Computed values

ScGaAl2N4 [Cmmm], (100) biaxial strain, ε = +2% / r2SCAN / strain energy 12.83 meV/atom / average in-plane stress (tensile positive) 10.94 GPa
MgZn2O3 [I-4m2], (001) biaxial strain, ε = +1% / LDA / strain energy 0.567 meV/atom / average in-plane stress (tensile positive) 0.806 GPa
MgFeNi2C [P4/mmm], under uniaxial strain of -1.5% in the [100] direction, other dimensions fixed / r2SCAN (remark: doubtful) / strain energy 2.498 meV/atom / uniaxial normal stress (compression negative) -5.045 GPa
anti-ThCr2Si2-type La2BiO2, +3.38% [001]/[100] shear strain / PET-OMAD-S (machine-learned potential) / strain energy 1.196 meV/atom / shear stress 0.508 GPa
Ti3InN [Pm-3m], uniaxial [001] strain of +4.5% / MACE-MPA-0 (machine-learned potential) / strain energy 13.08 meV/atom / uniaxial normal stress (compression negative) 6.274 GPa
rhombohedral alite (Ca3SiO5), (10-10) biaxial strain, ε = -2.4% / r2SCAN / strain energy 9.982 meV/atom / average in-plane stress (tensile positive) -5.064 GPa
LaYV2O8 [I-4], -2% biaxial strain in the (100) plane / SevenNet-0 (machine-learned potential) / strain energy 5.431 meV/atom / average in-plane stress (tensile positive) -3.375 GPa
PbSnSe2 [P4/mmm], (001) biaxial strain, ε = -0.8% / BEEF-vdW / strain energy 1.493 meV/atom / average in-plane stress (tensile positive) -0.990 GPa
GaAl3PAs3 [Cm], -1.5% equibiaxial strain in (010), other strain components zero / PET-OMAD-S (machine-learned potential) / strain energy 5.437 meV/atom / average in-plane stress (tensile positive) -2.697 GPa
NiAs-type ScTe [P63/mmc], (11-20) biaxial strain, ε = +1% / MACE-MPA-0 (machine-learned potential) / strain energy 1.744 meV/atom / average in-plane stress (tensile positive) 1.069 GPa
ScAl5N6 [P-4m2], (110) biaxial strain, ε = +1.6% / MS1 / strain energy 4.011 meV/atom / average in-plane stress (tensile positive) 3.759 GPa
MgZnO2 [R3m], (0001) biaxial strain, ε = +1% / PBEsol / strain energy 1.711 meV/atom / average in-plane stress (tensile positive) 2.502 GPa
CaBi2SnO6 [R3], uniaxial [11-20] strain of +1% / r2SCAN / strain energy -2.265 meV/atom / uniaxial normal stress (compression negative) -1.087 GPa
V5Mo [P-3m1], (0001) biaxial strain, ε = +2.4% / PET-OMAD-S (machine-learned potential) / strain energy 4.637 meV/atom / average in-plane stress (tensile positive) 2.616 GPa
D022 TaNi3 [I4/mmm], (100) biaxial strain, ε = -2.4% / PET-OMat-S (machine-learned potential) / strain energy 12.07 meV/atom / average in-plane stress (tensile positive) -6.847 GPa
Ag2HgGeSe2Te2 [Fmm2], uniaxial [100] strain of -3% / LDA / strain energy 3.127 meV/atom / uniaxial normal stress (compression negative) -1.207 GPa
Li4RaSb2 [R-3m], +1% biaxial strain in the (0001) plane / revTPSS / strain energy 1.192 meV/atom / average in-plane stress (tensile positive) 0.742 GPa
Si2GeSn [Cm], uniaxial [010] strain of -1.5% / PBEsol / strain energy 1.808 meV/atom / uniaxial normal stress (compression negative) -1.594 GPa
PdF4 [Fdd2], +1.6% biaxial strain in the (001) plane / optB88-vdW / strain energy 1.954 meV/atom / average in-plane stress (tensile positive) 1.615 GPa
NaIrTe2 [P63/mmc], (0001) biaxial strain, ε = +0.75% / PBEsol / strain energy 1.100 meV/atom / average in-plane stress (tensile positive) 0.911 GPa
wurtzite CdS, (11-20) biaxial strain, ε = +1% / LDA / strain energy 1.262 meV/atom / average in-plane stress (tensile positive) 0.849 GPa
BaTeSe2 [P4mm], (001) biaxial strain, ε = -2% / PBEsol / strain energy 11.55 meV/atom / average in-plane stress (tensile positive) -3.157 GPa
Cu4SnGeS6 [Cm], +3% equibiaxial strain in (100), other strain components zero / PBEsol / strain energy 19.05 meV/atom / average in-plane stress (tensile positive) 5.063 GPa
Ruddlesden-Popper Ba2ZrO4 [I4/mmm], +6.75% [110]/[001] shear strain / WC / strain energy 11.46 meV/atom / shear stress 3.286 GPa
GeSi5 [Imm2], uniaxial [001] strain of +1% / Tersoff (force field) / strain energy 0.616 meV/atom / uniaxial normal stress (compression negative) 0.969 GPa
GdGa3O6 [R3], uniaxial [0001] strain of -2.4% / PET-OMat-S (machine-learned potential) / strain energy 3.643 meV/atom / uniaxial normal stress (compression negative) -4.428 GPa
Sc2InAl3N6 [P-3m1], (0001) biaxial strain, ε = +0.8% / GAM / strain energy 1.686 meV/atom / average in-plane stress (tensile positive) 3.787 GPa
Cd3Hg2S5 [R3m], uniaxial [0001] strain of -3% / MS0 / strain energy 5.128 meV/atom / uniaxial normal stress (compression negative) -1.934 GPa
bromellite (BeO), (10-10) biaxial strain, ε = -2% / PET-MAD-S 1.6 (machine-learned potential) / strain energy 8.773 meV/atom / average in-plane stress (tensile positive) -10.69 GPa
hexagonal delafossite YCuO2, +1.6% equibiaxial strain in (10-10), other strain components zero / PBEsol / strain energy 7.252 meV/atom / average in-plane stress (tensile positive) 4.935 GPa
Hg4SSeTe2 [I-42m], uniaxial [110] strain of +2.4% / BEEF-vdW / strain energy 1.867 meV/atom / uniaxial normal stress (compression negative) 0.742 GPa
BiSbOS2 [P4/nmm], -3% biaxial strain in the (001) plane / LDA / strain energy 26.06 meV/atom / average in-plane stress (tensile positive) -7.115 GPa